Computed values

With HSE06, we obtain for rhombohedral SrCdHf₂O₆ (space group R3) a theoretical E_gap of 4.45 eV.
With DD-r²SCANH with spin-orbit coupling, we obtain for orthorhombic SrCuScSe₃ (space group Cmcm) a theoretical E_gap of 1.66 eV.
Calculations on cubic Cu₂TiGa (space group Fm3̄m) with r²SCANh yield a theoretical E_gap of 0.00 eV.
With r2SCAN, we obtain for trigonal TlAl₂AsO₆ (space group P312) a theoretical E_gap of 4.17 eV.
With r2SCAN, we obtain for hexagonal PbTaSe₂ (space group P6̄m2) a theoretical E_gap of 0.00 eV. Experiment gives PbTaSe2 (P-6m2) a band gap of 0 eV (a metal, no gap).
Calculations on monoclinic ZnAlAsTe (space group Cm) with r²SCANh yield a theoretical E_gap of 2.33 eV.
With PBE, we obtain for MnPdF6 (space group Fm-3m) a theoretical E_gap of 0.39 eV.
With HSE06, we obtain for rhombohedral MgIn₂Po₄ (space group R3̄m) a theoretical E_gap of 0.00 eV.
Calculations on orthorhombic BaInS₂Cl (space group Pmc2₁) with HSE06 yield a theoretical E_gap of 2.94 eV.
Calculations on HgAu2SiTe4 (space group I-4) with HSE06 yield a theoretical E_gap of 0.18 eV.
Calculations on tetragonal BaAu₂O₂ (space group I4₁/amd) with HSE06 yield a theoretical E_gap of 2.63 eV.
Calculations on cubic Rb₂AgLuI₆ (space group Fm3̄m) with HSE06 yield a theoretical E_gap of 3.21 eV.